Relaxed structures from a DFT study of Pt on Ge's site at the 90° Shockley partial in Ge (Fd-3m)

They can include metastable forms and reference structures, such as a clean host or a free molecule. Learned potentials proposed many of the starting structures, and made any amorphous part.

The defect in the dipole's cell (Ge575Pt), relaxed in r2SCAN:
576
Lattice="19.6782 -19.7375 0.0104 21.9969 19.7375 -0.0297 0 0 16.0607" pbc="T T T"
Ge 20.522 -16.853 0.008
Ge 22.8 -16.017 0.008
Ge 15.768 -13.558 0.012
Ge 22.704 -13.558 0.006
Ge 18.076 -12.726 0.006
Ge 24.981 -12.692 0.004
Ge 11.02 -10.326 0.032
Ge 18.035 -10.262 0.006
Ge 24.951 -10.25 0.002
Ge 20.354 -9.444 0.005
Ge 20.378 -6.983 0.007
Ge 27.267 -6.992 -0.005
Ge 8.614 -6.154 0.008
Ge 15.732 -6.163 0.001
Ge 22.7 -6.161 0.003
Ge 29.572 -6.19 0.018
Ge 15.831 -3.691 0.001
Ge 22.799 -3.7 0.005
Ge 29.601 -3.747 0.029
Ge 3.832 -2.879 0.019
Ge 18.202 -2.879 0.002
Ge 25.128 -2.878 -0.003
Ge 18.515 -0.425 0.009
Ge 1.136 0.416 0.029
Ge 20.847 0.418 -0.01
Ge 7.676 2.917 -0.007
Ge 21.141 2.872 0.001
Ge 14.356 3.022 0.016
Ge 23.487 3.701 0.001
Ge 16.657 3.769 0.004
Ge 30.655 6.053 0.024
Ge 16.72 6.207 0.007
Ge 23.606 6.163 0
Ge 33.017 6.88 0.02
Ge 19.025 7.011 -0.001
Ge 25.95 6.968 0.004
Ge 25.983 9.438 -0.002
Ge 12.16 9.463 -0.013
Ge 19.047 9.459 0.001
Ge 14.458 10.261 0.023
Ge 21.351 10.284 -0.006
Ge 28.318 10.251 0.011
Ge 21.316 12.742 -0.009
Ge 28.291 12.731 -0.005
Ge 16.721 13.512 -0.016
Ge 23.622 13.563 -0.012
Ge 23.526 16.023 -0.014
Ge 18.895 16.839 -0.013
Ge 3.5 -0.415 0.079
Ge 7.952 0.447 0.07
Ge 35.602 2.909 0.148
Ge 30.586 3.549 0.097
Ge 14.433 12.695 0.057
Ge 31.904 -2.969 0.156
Ge 13.922 0.643 0.274
Ge 32.447 -0.624 0.7
Ge 11.603 0.649 1.304
Ge 34.773 -0.625 1.72
Ge 11.042 3.003 1.841
Ge 12.198 -6.092 1.943
Ge 12.233 -3.582 1.875
Ge 24.326 0.405 1.941
Pt 34.074 3.471 1.945
Ge 8.721 7.07 1.937
Ge 17.084 -16.84 2.009
Ge 19.371 -16.01 2.019
Ge 19.249 -13.552 2.014
Ge 26.13 -13.525 1.997
Ge 14.518 -12.796 2.009
Ge 21.548 -12.729 2.012
Ge 14.519 -10.295 2.006
Ge 21.509 -10.272 2.01
Ge 28.38 -10.245 1.982
Ge 9.84 -9.454 2.025
Ge 16.854 -9.459 2.016
Ge 30.692 -9.489 2.003
Ge 23.81 -9.439 2.012
Ge 30.683 -7.069 2.01
Ge 16.88 -6.98 2.02
Ge 23.831 -6.989 2.011
Ge 9.846 -6.938 2.011
Ge 19.223 -6.167 2.017
Ge 26.139 -6.173 2.004
Ge 5.036 -3.693 2.033
Ge 19.324 -3.699 2.021
Ge 26.221 -3.722 2.008
Ge 35.219 -3.009 2.005
Ge 21.671 -2.874 2.011
Ge 28.528 -2.924 2.044
Ge 7.358 -2.833 2.042
Ge 14.675 -2.819 1.987
Ge 28.774 -0.469 1.968
Ge 21.956 -0.418 1.992
Ge 17.486 0.424 2.04
Ge 39.385 0.429 1.983
Ge 4.273 2.886 2.011
Ge 17.713 2.883 2.016
Ge 24.639 2.859 1.997
Ge 27.028 3.635 1.995
Ge 20.033 3.707 2.012
Ge 6.516 3.77 1.978
Ge 13.271 3.9 1.997
Ge 34.241 5.915 1.988
Ge 27.125 6.118 1.999
Ge 20.143 6.165 2.008
Ge 13.299 6.307 2.01
Ge 29.491 6.905 2.039
Ge 15.608 7.04 2.015
Ge 22.463 6.994 2.006
Ge 29.507 9.411 2.015
Ge 15.611 9.47 2.026
Ge 22.499 9.457 2.005
Ge 17.905 10.285 2.009
Ge 24.822 10.277 2.003
Ge 17.865 12.73 2.007
Ge 24.796 12.744 2
Ge 20.153 13.558 2
Ge 27.117 13.575 2.002
Ge 20.055 16.011 1.99
Ge 22.335 16.847 1.991
Ge 22.027 19.31 2
Ge 32.97 -6.271 2.101
Ge 15.174 -0.384 2.085
Ge 4.675 0.433 2.086
Ge 32.951 -3.846 2.158
Ge 7.088 -0.359 2.195
Ge 31.741 2.747 2.161
Ge 31.035 0.366 2.427
Ge 11.74 -0.359 3.605
Ge 35.751 0.384 3.789
Ge 35.489 2.888 3.815
Ge 11.128 -2.77 3.909
Ge 38.169 -0.424 3.922
Ge 27.633 0.371 3.945
Ge 9.889 3.856 3.863
Ge 9.875 6.28 3.922
Ge 20.53 -16.849 4.028
Ge 22.806 -16.008 4.031
Ge 15.748 -13.582 4.005
Ge 22.699 -13.557 4.021
Ge 18.062 -12.747 4.021
Ge 24.985 -12.726 4.016
Ge 11.016 -10.337 4.012
Ge 18.03 -10.281 4.019
Ge 24.943 -10.282 4.015
Ge 20.349 -9.459 4.018
Ge 27.235 -9.463 3.998
Ge 13.338 -9.444 4.003
Ge 20.377 -6.998 4.018
Ge 27.233 -7.036 4.011
Ge 13.352 -6.933 3.984
Ge 29.543 -6.304 4.015
Ge 22.695 -6.167 4.017
Ge 8.683 -6.068 4.03
Ge 15.713 -6.136 4.025
Ge 29.563 -3.898 4.028
Ge 36.333 -3.764 4.036
Ge 15.785 -3.651 4.034
Ge 22.792 -3.711 4.015
Ge 8.671 -3.542 4.022
Ge 3.803 -2.89 4.03
Ge 18.179 -2.865 4.03
Ge 25.111 -2.889 4.011
Ge 3.481 -0.425 4.036
Ge 25.326 -0.434 3.991
Ge 1.157 0.425 4.009
Ge 20.864 0.416 4.037
Ge 14.292 2.91 3.981
Ge 21.153 2.872 4.018
Ge 7.624 3.016 4.013
Ge 16.602 3.715 4.019
Ge 23.5 3.697 4.008
Ge 37.826 3.685 3.97
Ge 16.697 6.17 4.021
Ge 23.617 6.165 4.009
Ge 33.011 6.863 3.974
Ge 19.007 6.987 4.014
Ge 25.964 6.974 4.003
Ge 12.162 7.075 4.015
Ge 19.036 9.44 4.012
Ge 12.154 9.496 4.021
Ge 26.001 9.454 4.005
Ge 14.466 10.252 4.041
Ge 21.34 10.272 4.012
Ge 28.342 10.286 4.012
Ge 21.306 12.73 4.008
Ge 28.338 12.783 4.004
Ge 16.719 13.53 4.025
Ge 23.61 13.552 4.005
Ge 23.505 16.01 3.998
Ge 18.899 16.855 3.993
Ge 18.493 -0.409 4.088
Ge 14.032 0.446 4.064
Ge 28.104 2.803 4.058
Ge 30.526 3.532 4.134
Ge 30.644 6.041 4.072
Ge 14.448 12.676 4.074
Ge 31.793 -3 4.181
Ge 8.052 0.626 4.299
Ge 31.216 -0.648 4.715
Ge 10.361 0.638 5.341
Ge 28.9 -0.645 5.753
Ge 34.888 -0.411 5.935
Ge 39.351 0.411 5.932
Ge 10.925 2.982 5.869
Ge 34.293 3.668 5.941
Ge 17.029 -16.863 6.021
Ge 19.333 -16.026 6.03
Ge 19.233 -13.567 6.031
Ge 26.129 -13.508 6.038
Ge 14.555 -12.754 6.012
Ge 21.537 -12.743 6.032
Ge 14.53 -10.274 6.009
Ge 21.496 -10.285 6.03
Ge 28.389 -10.253 6.001
Ge 9.842 -9.471 6.029
Ge 16.861 -9.451 6.022
Ge 23.799 -9.458 6.022
Ge 30.688 -9.454 6.037
Ge 9.848 -6.957 6.028
Ge 16.89 -6.981 6.022
Ge 23.815 -7.01 6.026
Ge 30.682 -7.031 6.046
Ge 19.231 -6.169 6.025
Ge 26.12 -6.204 6.019
Ge 12.192 -6.102 6.008
Ge 26.175 -3.769 6.023
Ge 5.017 -3.715 6.027
Ge 19.336 -3.707 6.025
Ge 12.22 -3.594 5.982
Ge 28.477 -3.022 6.011
Ge 21.682 -2.876 6.025
Ge 35.17 -2.894 6.013
Ge 7.32 -2.829 6.019
Ge 21.972 -0.423 6.039
Ge 24.302 0.42 6.021
Ge 4.279 2.899 6.027
Ge 17.698 2.876 6.03
Ge 24.605 2.873 6.036
Ge 13.233 3.746 5.997
Ge 20.029 3.7 6.023
Ge 26.969 3.681 6.038
Ge 6.528 3.793 6.043
Ge 27.106 6.148 6.023
Ge 34.225 6.138 6.003
Ge 13.269 6.193 6.006
Ge 20.139 6.163 6.022
Ge 29.467 6.947 6.045
Ge 15.574 6.996 6.029
Ge 22.465 6.984 6.018
Ge 8.737 7.051 5.957
Ge 15.594 9.437 6.045
Ge 22.498 9.447 6.017
Ge 29.499 9.437 6.026
Ge 17.896 10.254 6.021
Ge 24.821 10.263 6.015
Ge 17.869 12.697 6.017
Ge 24.79 12.73 6.01
Ge 20.148 13.561 6.012
Ge 27.109 13.556 6.011
Ge 20.056 16.02 6.005
Ge 22.34 16.853 6.005
Ge 22.04 19.321 5.977
Ge 32.982 -6.255 6.087
Ge 32.955 -3.827 6.14
Ge 14.63 -2.818 6.067
Ge 6.807 -0.388 6.128
Ge 4.505 0.43 6.067
Ge 17.314 0.429 6.098
Ge 31.963 2.808 6.106
Ge 14.889 -0.348 6.203
Ge 32.599 0.397 6.424
Ge 10.23 -0.393 7.619
Ge 10.853 -2.809 7.915
Ge 27.938 0.344 7.856
Ge 36.039 0.389 7.921
Ge 9.894 3.843 7.91
Ge 20.51 -16.854 8.041
Ge 22.794 -16.017 8.042
Ge 15.736 -13.563 8.033
Ge 22.702 -13.559 8.038
Ge 18.057 -12.738 8.039
Ge 24.98 -12.692 8.036
Ge 11.011 -10.308 8.045
Ge 18.024 -10.271 8.037
Ge 24.951 -10.249 8.033
Ge 13.347 -9.464 8.02
Ge 20.346 -9.45 8.036
Ge 27.252 -9.43 8.01
Ge 13.378 -6.974 7.999
Ge 20.374 -6.988 8.038
Ge 27.27 -6.99 8.026
Ge 8.615 -6.158 8.036
Ge 15.731 -6.163 8.031
Ge 22.698 -6.163 8.035
Ge 29.577 -6.187 8.049
Ge 36.317 -3.776 8.003
Ge 8.533 -3.678 8.025
Ge 15.831 -3.692 8.033
Ge 22.801 -3.701 8.037
Ge 3.83 -2.879 8.049
Ge 18.201 -2.88 8.033
Ge 25.132 -2.877 8.028
Ge 18.513 -0.427 8.042
Ge 25.512 -0.432 7.962
Ge 38.343 -0.431 7.978
Ge 20.845 0.418 8.024
Ge 28.199 2.812 7.989
Ge 35.526 2.823 7.992
Ge 7.68 2.916 8.023
Ge 21.136 2.871 8.039
Ge 14.355 3.022 8.046
Ge 23.48 3.702 8.041
Ge 37.83 3.709 8.007
Ge 16.655 3.769 8.035
Ge 30.647 6.082 8.043
Ge 16.719 6.207 8.037
Ge 23.605 6.163 8.032
Ge 9.869 6.266 7.965
Ge 32.997 6.924 8.018
Ge 12.166 7.042 8.008
Ge 19.024 7.012 8.031
Ge 25.95 6.971 8.033
Ge 25.983 9.44 8.029
Ge 12.161 9.464 8.017
Ge 19.046 9.461 8.033
Ge 21.35 10.285 8.024
Ge 28.318 10.251 8.038
Ge 21.314 12.743 8.02
Ge 28.292 12.73 8.024
Ge 16.718 13.522 8.012
Ge 23.62 13.564 8.019
Ge 23.523 16.025 8.015
Ge 18.895 16.839 8.012
Ge 29.609 -3.741 8.057
Ge 3.497 -0.415 8.11
Ge 1.131 0.416 8.059
Ge 7.953 0.445 8.101
Ge 30.618 3.582 8.066
Ge 14.459 10.263 8.053
Ge 14.433 12.699 8.087
Ge 31.919 -2.976 8.183
Ge 13.922 0.643 8.305
Ge 32.477 -0.632 8.708
Ge 11.603 0.648 9.334
Ge 34.789 -0.616 9.756
Ge 12.233 -3.583 9.905
Ge 11.043 3.002 9.871
Ge 17.042 -16.854 10.042
Ge 19.342 -16.014 10.048
Ge 19.238 -13.556 10.044
Ge 26.132 -13.525 10.027
Ge 14.509 -12.801 10.045
Ge 21.542 -12.732 10.042
Ge 14.504 -10.304 10.038
Ge 21.506 -10.274 10.04
Ge 28.381 -10.245 10.013
Ge 16.842 -9.467 10.047
Ge 30.693 -9.488 10.033
Ge 23.809 -9.437 10.042
Ge 30.685 -7.068 10.041
Ge 23.835 -6.986 10.041
Ge 9.846 -6.937 10.042
Ge 19.219 -6.171 10.047
Ge 26.145 -6.166 10.035
Ge 12.199 -6.09 9.972
Ge 26.235 -3.712 10.038
Ge 35.221 -3.006 10.039
Ge 21.671 -2.875 10.041
Ge 14.675 -2.818 10.017
Ge 21.96 -0.42 10.023
Ge 28.802 -0.446 9.995
Ge 24.333 0.406 9.972
Ge 39.366 0.42 10.012
Ge 4.278 2.885 10.038
Ge 17.708 2.883 10.048
Ge 24.65 2.86 10.029
Ge 34.169 3.528 10.03
Ge 27.049 3.641 10.026
Ge 20.027 3.709 10.045
Ge 6.519 3.77 10.006
Ge 13.271 3.9 10.028
Ge 34.162 6.047 10.022
Ge 27.126 6.123 10.03
Ge 20.143 6.166 10.039
Ge 13.3 6.307 10.041
Ge 15.608 7.042 10.045
Ge 22.463 6.997 10.038
Ge 8.722 7.071 9.967
Ge 29.509 9.418 10.045
Ge 22.499 9.459 10.035
Ge 17.902 10.292 10.039
Ge 24.823 10.278 10.034
Ge 17.861 12.739 10.037
Ge 24.796 12.745 10.03
Ge 20.152 13.56 10.03
Ge 27.118 13.574 10.033
Ge 20.051 16.011 10.02
Ge 22.331 16.849 10.02
Ge 22.018 19.312 10.029
Ge 9.841 -9.447 10.056
Ge 16.875 -6.986 10.051
Ge 32.971 -6.269 10.133
Ge 5.036 -3.693 10.062
Ge 19.323 -3.703 10.051
Ge 28.547 -2.908 10.075
Ge 7.359 -2.836 10.072
Ge 15.173 -0.386 10.116
Ge 4.674 0.432 10.117
Ge 17.485 0.425 10.071
Ge 31.704 2.766 10.15
Ge 29.49 6.914 10.071
Ge 15.611 9.471 10.057
Ge 32.954 -3.844 10.194
Ge 7.088 -0.362 10.225
Ge 31.097 0.357 10.45
Ge 11.739 -0.359 11.637
Ge 11.129 -2.77 11.939
Ge 35.764 0.36 11.868
Ge 9.89 3.855 11.892
Ge 20.532 -16.85 12.047
Ge 22.701 -13.558 12.048
Ge 24.986 -12.725 12.044
Ge 18.025 -10.284 12.05
Ge 24.945 -10.281 12.044
Ge 20.346 -9.46 12.048
Ge 27.236 -9.461 12.027
Ge 13.338 -9.437 12.039
Ge 20.377 -6.998 12.048
Ge 27.237 -7.033 12.041
Ge 13.352 -6.931 12.015
Ge 29.546 -6.299 12.045
Ge 22.696 -6.165 12.047
Ge 22.798 -3.708 12.044
Ge 25.12 -2.883 12.04
Ge 25.345 -0.426 12.019
Ge 38.178 -0.434 11.967
Ge 1.151 0.424 12.039
Ge 27.66 0.381 11.976
Ge 35.493 2.825 12.041
Ge 14.29 2.91 12.013
Ge 21.153 2.872 12.044
Ge 7.626 3.016 12.041
Ge 16.599 3.716 12.05
Ge 23.501 3.699 12.033
Ge 37.817 3.687 12.019
Ge 23.619 6.166 12.038
Ge 9.876 6.28 11.952
Ge 32.999 6.913 12.044
Ge 19.006 6.989 12.043
Ge 25.967 6.976 12.036
Ge 12.162 7.076 12.045
Ge 19.035 9.442 12.04
Ge 26.003 9.455 12.036
Ge 21.339 10.274 12.043
Ge 28.344 10.285 12.047
Ge 21.306 12.732 12.039
Ge 28.34 12.783 12.036
Ge 23.61 13.553 12.035
Ge 23.504 16.01 12.027
Ge 18.902 16.852 12.029
Ge 22.808 -16.008 12.051
Ge 15.732 -13.581 12.051
Ge 18.054 -12.751 12.051
Ge 11.01 -10.314 12.059
Ge 8.685 -6.07 12.063
Ge 15.713 -6.133 12.056
Ge 29.571 -3.893 12.06
Ge 36.329 -3.753 12.079
Ge 15.786 -3.651 12.063
Ge 8.672 -3.544 12.054
Ge 3.802 -2.89 12.06
Ge 18.179 -2.863 12.06
Ge 3.478 -0.426 12.065
Ge 18.494 -0.409 12.117
Ge 14.031 0.446 12.094
Ge 20.865 0.417 12.065
Ge 28.16 2.813 12.076
Ge 30.643 6.074 12.115
Ge 16.697 6.17 12.051
Ge 12.155 9.496 12.052
Ge 14.466 10.254 12.073
Ge 14.448 12.678 12.108
Ge 16.716 13.538 12.058
Ge 31.799 -2.993 12.218
Ge 30.613 3.572 12.199
Ge 8.052 0.626 12.328
Ge 31.237 -0.639 12.76
Ge 10.361 0.639 13.371
Ge 28.911 -0.639 13.791
Ge 10.923 2.982 13.901
Ge 17.062 -16.864 14.036
Ge 14.533 -10.269 14.044
Ge 28.389 -10.252 14.031
Ge 26.122 -6.202 14.048
Ge 12.192 -6.1 14.039
Ge 12.22 -3.593 14.013
Ge 28.48 -3.018 14.04
Ge 7.32 -2.829 14.049
Ge 34.896 -0.412 14.01
Ge 24.308 0.421 14.046
Ge 39.353 0.409 13.974
Ge 13.231 3.746 14.029
Ge 13.268 6.193 14.037
Ge 22.465 6.985 14.047
Ge 8.737 7.051 13.986
Ge 22.498 9.448 14.047
Ge 17.896 10.253 14.05
Ge 24.822 10.263 14.045
Ge 17.869 12.697 14.046
Ge 24.79 12.73 14.039
Ge 20.148 13.561 14.046
Ge 27.109 13.556 14.041
Ge 20.06 16.021 14.04
Ge 22.343 16.851 14.038
Ge 22.042 19.317 14.013
Ge 19.355 -16.024 14.051
Ge 19.239 -13.564 14.058
Ge 26.129 -13.508 14.066
Ge 14.561 -12.749 14.064
Ge 21.541 -12.74 14.057
Ge 21.5 -10.283 14.058
Ge 9.845 -9.47 14.076
Ge 23.801 -9.455 14.051
Ge 30.689 -9.453 14.068
Ge 16.864 -9.448 14.055
Ge 9.848 -6.956 14.069
Ge 16.892 -6.978 14.051
Ge 23.817 -7.008 14.055
Ge 30.683 -7.03 14.077
Ge 19.233 -6.167 14.054
Ge 32.981 -6.25 14.121
Ge 26.178 -3.766 14.053
Ge 5.018 -3.715 14.057
Ge 19.338 -3.705 14.053
Ge 21.684 -2.874 14.053
Ge 35.173 -2.893 14.071
Ge 14.63 -2.818 14.097
Ge 21.976 -0.421 14.065
Ge 4.505 0.43 14.095
Ge 17.314 0.43 14.126
Ge 4.279 2.899 14.052
Ge 17.698 2.876 14.059
Ge 24.616 2.874 14.05
Ge 20.029 3.7 14.05
Ge 26.987 3.679 14.053
Ge 34.315 3.67 14.139
Ge 6.528 3.793 14.069
Ge 27.109 6.148 14.056
Ge 34.233 6.139 14.052
Ge 20.14 6.163 14.05
Ge 29.47 6.947 14.095
Ge 15.574 6.995 14.059
Ge 15.594 9.437 14.076
Ge 29.501 9.437 14.064
Ge 32.954 -3.823 14.181
Ge 6.807 -0.388 14.157
Ge 14.889 -0.348 14.233
Ge 31.978 2.817 14.216
Ge 32.606 0.401 14.483
Ge 10.23 -0.392 15.649
Ge 10.853 -2.808 15.946
Ge 27.923 0.34 15.892
Ge 9.891 3.843 15.941
Ge 27.251 -9.431 16.039
Ge 13.377 -6.971 16.03
Ge 36.324 -3.791 16.043
Ge 25.505 -0.435 15.991
Ge 38.338 -0.427 16.023
Ge 36.046 0.428 15.994
Ge 28.178 2.806 16.017
Ge 37.896 3.713 16.022
Ge 9.867 6.266 15.995
Ge 12.165 7.041 16.039
Ge 13.35 -9.465 16.056
Ge 8.531 -3.674 16.057
